Simulation summary

gaseous FCO (name: fluoroformyl radical) was studied in CCSD(T)//ωB97X-D3(BJ) (remark: not checked against measurements), where its vertical ionization energy equals 11.06 eV, its vertical electron affinity equals 1.28 eV, its adiabatic electron affinity (the anion is much stretched) equals 2.37 eV and its anion vertical detachment energy (the anion is much stretched) equals 3.73 eV.
A Si dangling bond (backed by three Si, a centre of the Pb family) near the interface of SiO2/Si(001) (model 2) (1.3 Å into the Si from interface 2) was studied in HSE06 (remark: one site in one model; this method missed its lab check), where its isotropic Si-29 hyperfine coupling of the atom with the most spin (charge state 0) equals -280.2 MHz.
Within r2SCAN, an O atom (bonded to 1 In and 2 Ga; 2.51 Å from the defect) at an O vacancy (charge 0; the missing O was bonded to 2 In and 1 Ga; nearest metals In at 1.6 Å, In at 1.8 Å, Ga at 2.2 Å, Ga at 3.6 Å and Ga at 3.7 Å) in amorphous oxide of In and Ga in the atomic ratio 1:1 (remark: such values missed their lab check; a learned potential made the glass) is found to have a quadrupole coupling C_Q of ¹⁷O of 5.01 MHz and a field-gradient asymmetry η of 0.74.
Within transition-state theory on r2SCAN+rVV10, MoO2Cl2 adsorbed on a full inhibitor layer of trichloro(propyl)silane (bound by Si(nPr)Cl3 → SiC3H7* + 3 Cl*; 2.0 per nm²), less one molecule per cell, on pristine Mo(110) (1.54 nm² cell, gas at 10 Pa) (remark: not checked against measurements; the inhibitors move aside, over an unknown barrier; the reference layer relaxed to a lower form; with estimated vibrations) is found to have a log10 of the equilibrium fractional coverage by the intact molecule, ignoring reactions (400 °C) of 0.0.
an O vacancy near the interface of amorphous SiO2 on amorphous InGaZnO4 (model 2) (4.2 Å into the amorphous InGaZnO4 from interface 1, at a site bonded to 3 Ga) was studied in HISS (remark: one site in one model; shallow levels aren't counted; includes a wider rearrangement of the stack; a lower structure may be missing), where its stable charge with the Fermi level at the VBM of amorphous InGaZnO4 equals 2 e and its stable charge with the Fermi level at the CBM of amorphous InGaZnO4 equals 0.00 e.
Intact adsorbed OH on bare NiSi (010) substrate (Pnma axes, b < a, c) (coverage 0.89 per nm²) was studied in r2SCAN on r2SCAN+rVV10 geometries (remark: the thin slab distorts; the surface is metastable, as it has a lower form), where its work function with the adsorbate equals 4.83 eV.
Within rev-vdW-DF2//r2SCAN+rVV10, the reaction Ni(py)* + pyridine(g) → Ni(py)2* (py = pyridine) at a top Ni atom (originally bonded to 5 Cl) on NiCl2(10-14) (1.44 nm² cell) (remark: not checked against measurements; its electronic state is in doubt) is found to have a reaction energy of the ligand's uptake of -0.06 eV.
electron-induced dipolar dissociation (DD) of an isolated NbI molecule into Nb⁺ and I⁻ was studied in PBE0-D3(BJ)//ωB97X-D3(BJ) (remark: not checked against measurements; an atom's spin-orbit lowering may be too small), where its thermochemical threshold energy at 0 K equals 7.08 eV.
the dipolar dissociation (DD) channel e⁻ + MoOCl2 → Cl⁻ + [MoOCl]⁺ + e⁻ (gas phase) was studied in ωB97M-V//ωB97X-D3(BJ) (remark: not checked against measurements), where its thermochemical threshold energy at 0 K equals 9.08 eV.
regular Ga-O bond near the a-HfO2/a-InGaZn4O7 interface (2.1 Å into the amorphous InGaZn4O7 from interface 1, total charge 0, reaction: Ga-O + H2 → Ga-H + H-O) was studied in HSE06 (remark: one path at one site in one model; the products have a lower arrangement; not checked against measurements), where its energy of the final state relative to the neutral site alone and H2 in the gas equals 1.00 eV.
the gas-phase silylation MoCl4 + Si2H6 → Mo(SiH3)Cl3 + SiH3Cl was studied in PBE0-D3(BJ)//ωB97X-D3(BJ) (remark: not checked against measurements), where its reaction enthalpy at 298 K equals -3.8 kJ/mol.
The reaction Ru(tmm)(CO)3 → Ru(tmm)(CO)2* + CO (Ru(tmm)(CO)3 = tricarbonyl(trimethylenemethane)ruthenium) at a full inhibitor layer of acetylacetone (enol) (bound by Hacac + OH* → C5H7O2* + H2O; 3.1 per nm²) on amorphous Ta2O5 with 4.7 OH per nm² (1.27 nm² cell, gas at 10 Pa) was studied in transition-state theory on rev-vdW-DF2//r2SCAN+rVV10 (remark: not checked against measurements; an unconfirmed saddle; one patch of a glass that a learned potential made; the slab has a lower form; with estimated vibrations), where its log10 of the net rate per site in s⁻¹, ignoring competing reactions (150 °C) equals -18.0, its log10 of the net rate per site in s⁻¹, ignoring competing reactions (250 °C) equals -14.7 and its log10 of the net rate per site in s⁻¹, ignoring competing reactions (350 °C) equals -12.5.
Within PBEsol, scandium- and antimony-doped TiO2 anatase (4 Sc and 4 Sb in place of titanium in 8 formula units) (lowest arrangement found, stress-free, space group I-4m2, the ideal anatase cell's axes a ≤ b) (remark: not checked against measurements) is found to have a lattice constant a of 3.926 Å, a lattice constant b of 3.926 Å, a lattice constant c of 10.417 Å and a volume per formula unit of 40.14 Å³.
Within HSE06 on r2SCAN geometries, F-43m GaAs with [C_As] = 1.4×10²¹ cm⁻³ (6.25% of As sites) (periodic array of neutral dopants, at the undoped r2SCAN lattice, no spin-orbit coupling) (remark: not checked against measurements) is found to have a band velocity relative to the undoped band's (corrected for the array's band folding, at the Fermi surface) of 0.97, a spectral weight kept by the unfolded band (at the Fermi surface) of 92 %, a share of the band on C (at the Fermi surface) of 2.2 % and a share of the band on the replaced atom before doping (at the Fermi surface) of 4.4 %.
wurtzite ZnO with Be on 8.33% of the cation sites (stress-free, one quasi-random Zn44Be4O48 cell, single domain) was studied in r2SCAN+rVV10, where its clamped-ion piezoelectric constant e33 equals -0.67 C/m², its internal-strain part of the piezoelectric constant e33 equals 1.96 C/m² and its clamped-ion elastic constant C33 equals 326 GPa.
the gas-phase reaction CF4 → CF3 + F was studied in ωB97M(2)//PBE0-D3(BJ), where its reaction enthalpy at 298 K equals 539.4 kJ/mol.
The etch step *OH + *OH → *O + H2O(g) (H2O forming from OH and a neighbouring OH; once the site has reacted with 2 HBr) on bare amorphous HfO2 (1.19 nm² cell) was studied in transition-state theory on RPBE//r2SCAN+rVV10 (remark: not checked against measurements; one patch of a glass that a learned potential made; the initial surface may have a lower form; the products lie above the transition state), where its log10 of the rate constant of crossing the barrier in s⁻¹ (25 °C) equals -6.6, its log10 of the rate constant of crossing the barrier in s⁻¹ (250 °C) equals 1.8 and its log10 of the rate constant of crossing the barrier in s⁻¹ (600 °C) equals 6.3.
Within PBE0-D3(BJ)//ωB97X-D3(BJ), the gas-phase dissociative electron attachment e⁻ + FeCp2 → FeCp⁻ + Cp (remark: not checked against measurements) is found to have a thermochemical threshold energy at 0 K of 3.22 eV.
An O atom (bonded to 3 In at 2.04 to 2.09 Å) in In2O3 in the amorphous phase (defect-free, quenched sample 1) was studied in r2SCAN with semicore states (remark: such values missed their lab check; a learned potential made the glass), where its quadrupole coupling C_Q of ¹⁷O equals 3.67 MHz.
Within RPBE//rev-vdW-DF2, CH3C(CH)OH/Ni(111) (remark: the same calculation in rev-vdW-DF2 missed its lab check) is found to have a formation energy (against CH4(g), H2O(g) and H2(g)) of 3.97 eV.
F on O's site in amorphous InGaZnO4 (cooled at 3 K/ps) (at an O site originally bonded to Ga at 1.87 Å, Zn at 2.06 Å, In at 2.12 Å, Fermi level at the conduction band minimum, against ½F2 and ½O2) was studied in r2SCAN (remark: a learned potential made the glass; not checked against measurements; one site in one model; includes a lasting rearrangement of the glass), where its formation energy (charge +1) equals -1.28 eV.
NH2NH on Rh(111) with 3.0 preadsorbed CH2CHCH2 per nm² (1.01 nm² cell) was studied in rev-vdW-DF2, where its shortest bond from adsorbate N to surface Rh equals 2.08 Å, its N-H bond length within the adsorbate equals 1.03 Å and its N-N bond length within the adsorbate equals 1.45 Å.
Within r2SCAN+rVV10, the reaction O-H* + Hf(NO3)4 → O-Hf(NO3)3* + HNO3 on Cu2O(100) with 5.6 bridging OH/nm² (model of native copper oxide) (1.43 nm² cell) (remark: not checked against measurements) is found to have a reaction energy (from the separated reactants to the adsorbed products) of -1.35 eV, a reaction energy (from the separated reactants to the separated products) of -0.72 eV and a desorption energy of the gaseous product of 0.63 eV.
Within HSE06 on r2SCAN geometries, a Ga atom (bonded to 5 O; 3.18 Å from the defect) at an O vacancy holding two H (charge +2; as one H on metal and a hydroxyl; the missing O was bonded to 3 Ga; nearest metals Ga at 1.8 Å, Ga at 2.4 Å, Ga at 2.8 Å, Ga at 2.9 Å and Ga at 3.1 Å) in amorphous In-Ga-Zn-O (In:Ga:Zn = 1:4:1) (remark: such values missed their lab check; a learned potential made the glass; the sign means little, as η is near 1) is found to have a quadrupole coupling C_Q of ⁷¹Ga of -6.3 MHz.